First-principles data

cubic RbI(110)/tetragonal PbTiO<sub>3</sub>(210)
functional: r2SCAN+rVV10
work per unit area to separate the interface into two free surfaces: 0.61 J m-2
smallest cross-interface atomic separation: 2.73 Å
interface dipole (ID): -0.66 eV

cubic SrHg(110)/tetragonal HgCdTe<sub>2</sub>(100) [zincblende (110)]
functional: r2SCAN+rVV10
remark: this method failed a lab check: work of separation
work per unit area to separate the interface into two free surfaces: 1.31 J m-2

cubic NbO(110)/orthorhombic InOF(101)
functional: r2SCAN+rVV10
remark: this method failed a lab check: work of separation
work per unit area to separate the interface into two free surfaces: 2.13 J m-2

pyrite-type PdAs<sub>2</sub>(110)/orthorhombic Ag<sub>2</sub>SO<sub>4</sub>(011)
functional: r2SCAN+rVV10
remark: this method failed a lab check: work of separation
work per unit area to separate the interface into two free surfaces: 1.09 J m-2

I4/mmm MoSi2(110) on Imma MgB7(001)
functional: r2SCAN+rVV10
remark: this method failed a lab check: work of separation
work per unit area to separate the interface into two free surfaces: 2.61 J m-2

tetragonal AgAlSe<sub>2</sub>(110)/tetragonal AgGaSe<sub>2</sub>(110), lattice match 3
functional: r2SCAN+rVV10
reversible work per unit area to separate the interface into two free surfaces: 0.50 J m-2
min. cross-interface atomic distance: 2.40 Å
interfacial dipole step Δ<sub>dip</sub>: 0.06 eV

RuAl(110) on top of NiGe(011) (MnP structure)
functional: r2SCAN+rVV10
remark: this method failed its lab check
reversible work per unit area to separate the interface into two free surfaces: 3.04 J m-2
W<sub>adh</sub> (upper limit 2 × metal surface energy): 3.04 J m-2
angle of contact: 83 degrees

rhombohedral Cs<sub>2</sub>O(0001)/trigonal Ge<sub>2</sub>Sb<sub>2</sub>Te<sub>5</sub>(0001)
functional: r2SCAN+rVV10
work per unit area to separate the interface into two free surfaces: 0.44 J m-2
smallest cross-interface atomic separation: 4.07 Å
interface dipole (ID): -2.52 eV

tetragonal Ta<sub>5</sub>Si<sub>3</sub>(101)/orthorhombic ZnGeN<sub>2</sub>(010)
functional: r2SCAN+rVV10
remark: this method failed a lab check: work of separation
work per unit area to separate the interface into two free surfaces: 2.98 J m-2

tetragonal HgCdTe<sub>2</sub>(001) [zincblende (100)]/monoclinic Al<sub>2</sub>O<sub>3</sub>(100)
functional: r2SCAN+rVV10
work per unit area to separate the interface into two free surfaces: 0.28 J m-2
smallest cross-interface atomic separation: 3.00 Å
interface dipole (ID): 0.25 eV

Ag(111) on B-ended AlB2(10−14) (aluminium diboride structure)
functional: r2SCAN+rVV10
reversible work per unit area to separate the interface into two free surfaces: 1.97 J m-2
W<sub>adh</sub> (upper limit 2 × metal surface energy): 1.97 J m-2
angle of contact: 54 degrees
interface distance d<sub>int</sub>: 1.78 Å

AgMg(110) on CaF2(110) (fluorite structure)
functional: r2SCAN+rVV10
remark: this method failed a lab check: a work of adhesion's change between two substrates
reversible work per unit area to separate the interface into two free surfaces: 0.58 J m-2
W<sub>adh</sub> (upper limit 2 × metal surface energy): 0.58 J m-2
angle of contact: 118 degrees

rock-salt KI(100)/chalcopyrite MgGeP<sub>2</sub>(100)
functional: r2SCAN+rVV10
work per unit area to separate the interface into two free surfaces: 0.29 J m-2
smallest cross-interface atomic separation: 2.87 Å
interface dipole (ID): -1.50 eV

orthorhombic Rh<sub>2</sub>O<sub>3</sub>(100)/anti-PbCl2-type Cs<sub>2</sub>S(100)
functional: r2SCAN+rVV10
work per unit area to separate the interface into two free surfaces: 0.92 J m-2
smallest cross-interface atomic separation: 2.62 Å
interface dipole (ID): 3.15 eV

tetragonal Hf<sub>3</sub>Ge(110)/rhombohedral LaAlO<sub>3</sub>(10-14)
functional: r2SCAN+rVV10
remark: this method failed a lab check: work of separation
work per unit area to separate the interface into two free surfaces: 2.55 J m-2

1T'-MoTe<sub>2</sub>(001)/WC-type MoP(10-11)
functional: r2SCAN+rVV10
work per unit area to separate the interface into two free surfaces: 1.25 J m-2
smallest cross-interface atomic separation: 2.67 Å
contact potential difference (CPD): 0.31 eV

hexagonal Zr(0001)/trigonal TiTe<sub>2</sub>(0001)
functional: r2SCAN+rVV10
work per unit area to separate the interface into two free surfaces: 1.90 J m-2
smallest cross-interface atomic separation: 2.85 Å
contact potential difference (CPD): -0.65 eV

Cmcm TiSi2(010) on R3m InSe(0001)
functional: r2SCAN+rVV10
remark: this method failed a lab check: work of separation
work per unit area to separate the interface into two free surfaces: 0.98 J m-2

fluorite CaF<sub>2</sub>(111)/orthorhombic YF<sub>3</sub>(101)
functional: r2SCAN+rVV10
work per unit area to separate the interface into two free surfaces: 0.87 J m-2
smallest cross-interface atomic separation: 2.21 Å
interface dipole (ID): -0.60 eV

SiC(110) [F-43m]/monoclinic Ga<sub>2</sub>O<sub>3</sub>(100)
functional: r2SCAN+rVV10
work per unit area to separate the interface into two free surfaces: 2.19 J m-2
smallest cross-interface atomic separation: 1.69 Å
interface dipole (ID): 1.58 eV

tetragonal MoSi<sub>2</sub>(101)/wurtz-stannite AgCd<sub>2</sub>GaS<sub>4</sub>(010)
functional: r2SCAN+rVV10
remark: this method failed a lab check: work of separation
work per unit area to separate the interface into two free surfaces: 1.42 J m-2

I-42d CaGeN2(001) on P-421m BaTe3(001)
functional: r2SCAN+rVV10
work per unit area to separate the interface into two free surfaces: 1.19 J m-2
smallest cross-interface atomic separation: 2.09 Å
interface dipole (ID): -1.50 eV

rhombohedral ZnGeO<sub>3</sub>(0001)/trigonal HfS<sub>2</sub>(0001)
functional: r2SCAN+rVV10
work per unit area to separate the interface into two free surfaces: 0.48 J m-2
smallest cross-interface atomic separation: 2.56 Å
interface dipole (ID): 0.66 eV

Rh(001) on top of SnO2-terminated BaSnO<sub>3</sub>(001) (cubic perovskite structure)
functional: r2SCAN+rVV10
remark: this method failed a lab check: a work of adhesion's change between two substrates
reversible work per unit area to separate the interface into two free surfaces: 2.21 J m-2
W<sub>adh</sub> (upper limit 2 × metal surface energy): 2.21 J m-2
angle of contact: 106 degrees